According to HISS, an O-on-N substitution in β-Si3N4 [P63/m] (N site surrounded by 3 Si atoms averaging 1.73 Å away, m_tot(q = +1) = 0 μB, m_tot(q = 0) = 1 μB) (remark: one charge is never the lowest (negative U); from an extrapolated curve; such values missed their lab check) has a relaxation energy in charge state 0, from the equilibrium geometry of charge state +1 of 3.10 eV.
At the r²SCAN level, interstitial O in alpha-quartz SiO2 [P3221] (net spin 1 μB at charge +1 and 0 μB at charge 0, in a metastable form at charge +1) (remark: from an extrapolated curve; such values missed their lab check) shows a relaxation energy in charge state +1, from the equilibrium geometry of charge state 0 of 1.47 eV and a Huang–Rhys S of the final charge state +1 after a vertical transition at the geometry of charge state 0 of 40.
According to r²SCAN, interstitial C in sapphire (Al2O3) (μ_tot(q = +4) = 0 μB, μ_tot(q = +3) = 1 μB, q = +3 in a metastable atomic configuration) (remark: the same atoms are lower as another defect; an unsure charge correction; from an extrapolated curve; such values missed their lab check) has a relaxation energy in charge state +3, from the equilibrium geometry of charge state +4 of 6.06 eV.
According to HSE, interstitial W in diamond cubic Si [Fd-3m] (net spin 1 μB at charge +1 and 0 μB at charge 0) (remark: such values missed their lab check) has a relaxation energy in charge state +1, from the equilibrium geometry of charge state 0 of 0.09 eV, a Huang–Rhys S of the final charge state +1 after a vertical transition at the geometry of charge state 0 of 3.7, an effective phonon frequency ħΩ for charge state +1 in the +1/0 configuration coordinate diagram of 24 meV, a relaxation energy in charge state 0, from the equilibrium geometry of charge state +1 of 0.09 eV, a Huang–Rhys S of the final charge state 0 after a vertical transition at the geometry of charge state +1 of 3.4 and an effective phonon frequency ħΩ for charge state 0 in the +1/0 configuration coordinate diagram of 26 meV.
At the r²SCAN level, a Li-on-Hf substitution in monoclinic HfO2 (μ_tot(q = -1) = 0 μB, μ_tot(q = -2) = 1 μB, q = -2 in a metastable atomic configuration) (remark: one charge is never the lowest (negative U); such values missed their lab check) shows a relaxation energy in charge state -2, from the equilibrium geometry of charge state -1 of 3.82 eV.
At the HSE level, a vacancy of Ga next to interstitial H in wurtzite GaN [P63mc] (net spin 1 μB at charge +1 and 2 μB at charge 0) (remark: the spin is unsure; may be a broken-symmetry spin state; such values missed their lab check) shows a relaxation energy in charge state +1, from the equilibrium geometry of charge state 0 of 0.61 eV, a Huang–Rhys S of the final charge state +1 after a vertical transition at the geometry of charge state 0 of 16, an effective phonon frequency ħΩ for charge state +1 in the +1/0 configuration coordinate diagram of 33 meV, a relaxation energy in charge state 0, from the equilibrium geometry of charge state +1 of 0.46 eV, a Huang–Rhys S of the final charge state 0 after a vertical transition at the geometry of charge state +1 of 12 and an effective phonon frequency ħΩ for charge state 0 in the +1/0 configuration coordinate diagram of 31 meV.
At the HISS level, Re on Ga's site in zinc-blende GaAs [F-43m] (net spin 1 μB at charge +1 and 0 μB at charge 0) (remark: such values missed their lab check) shows a relaxation energy in charge state +1, from the equilibrium geometry of charge state 0 of 0.08 eV, a Huang–Rhys S of the final charge state +1 after a vertical transition at the geometry of charge state 0 of 3.4, an effective phonon frequency ħΩ for charge state +1 in the +1/0 configuration coordinate diagram of 21 meV, a relaxation energy in charge state 0, from the equilibrium geometry of charge state +1 of 0.08 eV, a Huang–Rhys S of the final charge state 0 after a vertical transition at the geometry of charge state +1 of 3.4 and an effective phonon frequency ħΩ for charge state 0 in the +1/0 configuration coordinate diagram of 22 meV.
According to HSE, an Au-on-Si substitution in 4H-SiC (at the h site of Si, total magnetic moment 2 μ_B for q = -1 and 1 μ_B for q = -2) (remark: such values missed their lab check) has a relaxation energy in charge state -1, from the equilibrium geometry of charge state -2 of 0.27 eV, a Huang–Rhys S of the final charge state -1 after a vertical transition at the geometry of charge state -2 of 5.8, an effective phonon frequency ħΩ for charge state -1 in the -1/-2 configuration coordinate diagram of 35 meV, a relaxation energy in charge state -2, from the equilibrium geometry of charge state -1 of 0.26 eV, a Huang–Rhys S of the final charge state -2 after a vertical transition at the geometry of charge state -1 of 5.7 and an effective phonon frequency ħΩ for charge state -2 in the -1/-2 configuration coordinate diagram of 35 meV.
At the r²SCAN level, interstitial Zn in zincblende SiGe [F-43m] (ordered-alloy cell, N↑ − N↓ equivalent to 1 μB with defect charge +1 and 0 μB with defect charge 0) (remark: such values missed their lab check) shows a relaxation energy in charge state +1, from the equilibrium geometry of charge state 0 of 0.02 eV, a Huang–Rhys S of the final charge state +1 after a vertical transition at the geometry of charge state 0 of 0.70, an effective phonon frequency ħΩ for charge state +1 in the +1/0 configuration coordinate diagram of 26 meV, a relaxation energy in charge state 0, from the equilibrium geometry of charge state +1 of 0.02 eV, a Huang–Rhys S of the final charge state 0 after a vertical transition at the geometry of charge state +1 of 0.68 and an effective phonon frequency ħΩ for charge state 0 in the +1/0 configuration coordinate diagram of 25 meV.
According to r²SCAN, a vacancy of Ga next to interstitial H in InGaZnO4 [P2/m] (with its cations ordered, net spin 1 μB at charge -1 and 0 μB at charge -2) (remark: one charge is never the lowest (negative U); such values missed their lab check) has a relaxation energy in charge state -1, from the equilibrium geometry of charge state -2 of 0.42 eV, a Huang–Rhys S of the final charge state -1 after a vertical transition at the geometry of charge state -2 of 10, an effective phonon frequency ħΩ for charge state -1 in the -1/-2 configuration coordinate diagram of 25 meV, a relaxation energy in charge state -2, from the equilibrium geometry of charge state -1 of 0.46 eV, a Huang–Rhys S of the final charge state -2 after a vertical transition at the geometry of charge state -1 of 11 and an effective phonon frequency ħΩ for charge state -2 in the -1/-2 configuration coordinate diagram of 27 meV.
At the DD-r2SCAN level, a Ga vacancy defect in CuAu-I ordered InGaAs2 (total spin moment of 1 μB in the -2 charge state and 0 μB in the -3 charge state) (remark: such values missed their lab check) shows a relaxation energy in charge state -2, from the equilibrium geometry of charge state -3 of 0.11 eV, a Huang–Rhys S of the final charge state -2 after a vertical transition at the geometry of charge state -3 of 12, an effective phonon frequency ħΩ for charge state -2 in the -2/-3 configuration coordinate diagram of 8 meV, a relaxation energy in charge state -3, from the equilibrium geometry of charge state -2 of 0.25 eV, a Huang–Rhys S of the final charge state -3 after a vertical transition at the geometry of charge state -2 of 21 and an effective phonon frequency ħΩ for charge state -3 in the -2/-3 configuration coordinate diagram of 11 meV.
According to HISS, a Te-on-O substitution in monoclinic ZrO2 (O site surrounded by 4 Zr atoms averaging 2.21 Å away, m_tot(q = +4) = 0 μB, m_tot(q = +3) = 1 μB) (remark: it has rearranged away from the named sites; one charge is never the lowest (negative U); an unsure charge correction; such values missed their lab check) has a relaxation energy in charge state +4, from the equilibrium geometry of charge state +3 of 1.68 eV, a Huang–Rhys S of the final charge state +4 after a vertical transition at the geometry of charge state +3 of 45, an effective phonon frequency ħΩ for charge state +4 in the +4/+3 configuration coordinate diagram of 34 meV, a relaxation energy in charge state +3, from the equilibrium geometry of charge state +4 of 1.42 eV, a Huang–Rhys S of the final charge state +3 after a vertical transition at the geometry of charge state +4 of 46 and an effective phonon frequency ħΩ for charge state +3 in the +4/+3 configuration coordinate diagram of 27 meV.
At the DD-r2SCAN level, a pair made of an O vacancy defect and an O vacancy defect in wurtzite ZnO [P63mc] (total spin moment of 1 μB in the +1 charge state and 0 μB in the 0 charge state) (remark: one charge is never the lowest (negative U); the pair isn't bound at some charges; such values missed their lab check) shows a relaxation energy in charge state +1, from the equilibrium geometry of charge state 0 of 1.00 eV, a Huang–Rhys S of the final charge state +1 after a vertical transition at the geometry of charge state 0 of 56, an effective phonon frequency ħΩ for charge state +1 in the +1/0 configuration coordinate diagram of 15 meV, a relaxation energy in charge state 0, from the equilibrium geometry of charge state +1 of 1.07 eV, a Huang–Rhys S of the final charge state 0 after a vertical transition at the geometry of charge state +1 of 48 and an effective phonon frequency ħΩ for charge state 0 in the +1/0 configuration coordinate diagram of 19 meV.
At the r²SCAN level, a C-on-O substitution in beta-Ga2O3 [C2/m] (3-coordinate O site, mean O–Ga bond length 1.91 Å, spin-only moments 1 μB (charge +3) and 0 μB (charge +2), charge +3 in a higher-lying local minimum) (remark: it has rearranged away from the named sites; one charge is never the lowest (negative U); such values missed their lab check) shows a relaxation energy in charge state +3, from the equilibrium geometry of charge state +2 of 1.13 eV, a Huang–Rhys S of the final charge state +3 after a vertical transition at the geometry of charge state +2 of 32, an effective phonon frequency ħΩ for charge state +3 in the +3/+2 configuration coordinate diagram of 30 meV, a relaxation energy in charge state +2, from the equilibrium geometry of charge state +3 of 1.34 eV, a Huang–Rhys S of the final charge state +2 after a vertical transition at the geometry of charge state +3 of 33 and an effective phonon frequency ħΩ for charge state +2 in the +3/+2 configuration coordinate diagram of 36 meV.
According to r²SCAN, a S-on-O substitution in cubic In2O3 (total spin moment of 0 μB in the +6 charge state and 1 μB in the +5 charge state) (remark: it has rearranged away from the named sites; the same atoms are lower as another defect; one charge is never the lowest (negative U); an unsure charge correction; from an extrapolated curve; such values missed their lab check) has a relaxation energy in charge state +6, from the equilibrium geometry of charge state +5 of 2.82 eV and a relaxation energy in charge state +5, from the equilibrium geometry of charge state +6 of 2.03 eV.